{"formula": "NiGaTeO6", "sg": "P-31c", "xc": "r2SCAN+U shifted to the HSE06 gap", "n(0)": 3.09, "electronic dielectric constant": 9.57, "long-wavelength birefringence": 2.006, "birefringence Δn at 589 nm": 1.271, "direct-transition absorption onset at α = 1 × 10⁴ cm⁻¹ [eV]": 1.05, "calculated blueshift of the absorption onset from the bandgap [eV]": 0.06}
{"formula": "tetragonal Ag2Sn2Bi", "sg": "P4/mbm, #127", "case": "Mössbauer hyperfine parameters of 119Sn", "xc": "r²SCAN", "Sn Mössbauer isomer shift with respect to CaSnO3 or SnO2 [mm/s]": 2.86, "electric quadrupole splitting at the tin nucleus [mm/s]": 0.68, "principal component of the electric field gradient at the tin site [×10²¹ V/m²]": -7.99, "Sn quadrupolar asymmetry parameter ηQ": 0.42}
{"formula": "hexagonal Ti6Sn2Si", "sg": "P-62m, #189", "xc": "r²SCAN", "⟨V_Bader⟩(Ti) [Å³]": 12.9, "⟨V_Bader⟩(Sn) [Å³]": 29.8, "⟨V_Bader⟩(Si) [Å³]": 23.9}
{"formula": "hexagonal Ti6Sn5", "sg": "P6_3/mmc, #194", "xc": "r²SCAN", "L* value": 73, "color coordinate a*": 3, "CIELAB b*": 0.00, "metric chroma C*ab": 3}
{"formula": "monoclinic CsAsCl4", "sg": "P2_1, #4", "xc": "HSE", "calculated direct band gap [eV]": 3.74, "calculated band gap with SOC [eV]": 3.71}
{"formula": "orthorhombic Lu3Ru2Ge3", "sg": "Cmcm, #63", "xc": "r²SCAN", "nearest-neighbour Ru–Ge distance [Å]": 2.41, "nearest-neighbour Lu–Ge distance [Å]": 2.88}
{"formula": "rhombohedral MnCo2Zn2", "sg": "R-3m, #166", "xc": "r²SCAN", "remark": "metallic, and in good metals electrons carry most of the heat", "bulk-to-shear modulus ratio": 2.17, "longitudinal elastic wave velocity (vl) [km s⁻¹]": 5.16, "S-wave velocity VS [km s⁻¹]": 2.76, "average elastic wave velocity vm [km s⁻¹]": 3.08, "Debye temperature θD [K]": 398, "glass limit of κ_lat [W m⁻¹ K⁻¹]": 1.1}
{"formula": "TiRhZn2", "sg": "P21/m", "xc": "r²SCAN", "free-carrier plasma energy without interband screening [eV]": 3.66, "unscreened plasma energy (minimum over polarisation directions) [eV]": 3.03, "energy of the lowest plasmon mode [eV]": 14.61, "solar absorptance at zero transmittance [%]": 43, "T_vis of a 10 nm film [%]": 26, "hyperbolic spectral bandwidth Δ(ħω) [eV]": 0.00}